DFT results

- PdSnSe3 [P2_1/m, no. 11], sheet, 1 layer thick: r²SCAN+D3(BJ)-ATM formation enthalpy -0.32 eV per atom
- Cs2PbCl2At2 [I4/mmm, no. 139]: mBEEF (remark: doubtful: it includes the strain energy of another functional's geometry) formation enthalpy -1.69 eV per atom
- Hf4O [Fdd2]: SOGGA (remark: doubtful: it includes the strain energy of another functional's geometry) formation enthalpy -1.16 eV per atom
- HfPt3S8 [C2/m], sheet, 1 layer: r2SCAN (remark: doubtful: it includes the strain energy of another functional's geometry) formation enthalpy -0.73 eV per atom
- Mg4Hf4CuAg3Zn4 [P-43m, no. 215]: optB86b-vdW (remark: doubtful: it includes the strain energy of another functional's geometry) formation enthalpy -0.14 eV per atom
- In3GaTeSe2S [P2/m, no. 10]: PET-MAD-S 1.6+D3(BJ) (machine-learned potential) formation enthalpy -0.60 eV per atom
- MnCo4Al5 [P4/mmm]: MACE-MPA-0 (machine-learned potential) formation enthalpy -0.54 eV per atom
- VRuIrGa [F-43m, no. 216]: r2SCAN formation enthalpy -0.53 eV per atom
- Ca4IrPt [C2/c, no. 15]: MS-PBEl (remark: doubtful: it includes the strain energy of another functional's geometry) formation enthalpy -0.40 eV per atom
- HfTaC2 [P4/nmm, no. 129]: LDA (remark: doubtful: it includes the strain energy of another functional's geometry) formation enthalpy -0.91 eV per atom
- Ag8SiGe3S12 [P1, no. 1]: PBEsol formation enthalpy -0.26 eV per atom
- Ag3VSe4 [P-43m, no. 215]: HSE06 formation enthalpy -0.45 eV per atom
- Co2Pt3Ni [P4/mmm]: SevenNet-l3i5 (machine-learned potential) formation enthalpy -0.11 eV per atom
- Sc2Ge2Te5 [Cm]: r2SCAN formation enthalpy -0.77 eV per atom
- SrMoNiP2 [I-4m2, no. 119]: PBEsol formation enthalpy -0.81 eV per atom
- Ti9In2GaN3 [P-3m1, no. 164]: r2SCAN formation enthalpy -1.01 eV per atom